With r2SCAN meta-GGA, we obtain for an Ag atom occupying an Au lattice site (14-fold site) in BiCu₄Au₈ (C2/m, #12) (1 out of 16) an energy of substitution of -0.08 eV.
Calculations on a Se atom occupying a vanadium lattice site in VLuO₄ (C2/c, #15) (1 out of 4) with DFT (PBEsol) yield a net magnetic moment of the simulation cell (spin only) of 1 μB and a largest on-site spin moment of 0.234 μB.
With DFT (PBEsol), we obtain for the (100) surface of CrB-type VB (Cmcm) (6.0 Å film) a density of states within about 0.2 eV of the Fermi energy of 0.850 states/eV per atom.
With HSE06 hybrid DFT, we obtain for a neutral vacancy on the Ag sublattice (site 1 of 2) in Ag₂BaGeSSe₃ (P1, #1) (32 atoms per supercell) a calculated gap between the highest occupied and lowest unoccupied levels of 0.000 eV.
Calculations on a Ga atom occupying a Be lattice site (next to 10 Be, 1 Ni and 3 Zn) in ZnNiBe₆ (R3̄m, #166) (1 out of 24) with DFT-LDA yield a density of states within about 0.4 eV of the Fermi energy of 0.186 states/eV per atom.
With rVV10, we obtain for MoSCl₃ (P1̄, #2) a largest on-site spin moment of 0.734 μB.
Calculations on a sheet of Nb₂PtS₆ (C2/m, #12) (1 layer thick) with rev-vdW-DF2 yield a formation enthalpy of -0.92 eV per atom.
Calculations on Sn₃Te₄ (R3̄m, #166) with r²SCAN+rVV10 yield a lattice constant a of 4.340 Å and a length of lattice vector c of 40.98 Å.